Al2In4AsPSb4 (space group No. 5) | LAK (remark: doubtful: it includes the strain energy of another functional's geometry) | energy of mixing from In2AlPSb2 and In2AlAsSb2 in the Imm2 structure -0.709 meV/atom